Computed values

* Na2FeBr4 (space group Cmmm), spins parallel: DFT-PBEsol volume 27.6 Å³ per atom
* monoclinic HgN2 (space group C2/m), external pressure of 0.5 GPa: DFT-PBEsol (remark: doubtful: the gap is so narrow that the bands may be inverted) hole mass (harmonic mean over directions) 0.379 m_e
* hexagonal AlRu3U2 (space group P6_3/mmc): optB86b-vdW (remark: doubtful: it includes the strain energy of another functional's geometry) formation energy -0.35 eV per atom
* orthorhombic CoIr2W (space group Amm2): MACE-MPA-0 (machine-learned potential) bulk modulus 360 GPa
* monoclinic HfTeSe4 (space group P2/m): LAK (remark: doubtful: it includes the strain energy of another functional's geometry) formation energy -0.67 eV per atom
* orthorhombic MgB4 (space group Pnma), biaxially strained by +2.4% in the (100) plane, cell otherwise fixed: SCAN+rVV10 hole mass (harmonic mean over directions) 0.307 m_e
* trigonal SnInO3 (space group P-31m), biaxially strained by -2.4% in the (0001) plane, cell otherwise fixed: DFT (r2SCAN) mean distance to the nearest neighbour 2.001 Å, shortest distance from O to its first shell of neighbours 1.966 Å, longest distance from O to its first shell of neighbours 2.139 Å
* trigonal AlGa3PAs3 (space group P3m1): PET-OMat-S (machine-learned potential) elastic constant C44 34.08 GPa, Poisson's ratio (Hill average) 0.241, Vickers hardness (empirical estimate) 6.123 GPa, longitudinal speed of sound in a polycrystal 5.171 km/s, transverse speed of sound in a polycrystal 3.022 km/s, elastic Debye temperature 350.9 K
* tetragonal GaAl4N4As (space group I-4m2), uniaxially strained by +3% along [001], zero transverse strain: DFT-PBEsol (remark: doubtful) reflectance at 589 nm 7.076 %, refractive index at 589 nm 1.695, extinction coefficient at 589 nm 0.182
* In3Ga2P2As3 (space group Imm2), -2.4% biaxial strain in the (010) plane: DFT-PBEsol calculated band gap 0.17 eV
* orthorhombic Pb2BiScBa2O9 (space group Cmmm): hybrid DFT (HSE06) calculated band gap 2.21 eV
* Hf4ZrNi5 (space group P4/mmm): DFT-PBEsol formation energy -0.43 eV per atom
* CuTa2O6 (space group P42/mnm): DFT (r2SCAN) volume 11.4 Å³ per atom
* hexagonal Zn6Ba5 (space group P-6m2): DFT-PBEsol volume 29.1 Å³ per atom
* tetragonal AlKSe2 (space group I-42d), external pressure of 2 GPa: hybrid DFT (HSE06) calculated band gap 3.80 eV
* monoclinic GaFeSi (space group C2/m): BEEF-vdW magnetic moment 0.12 μB per atom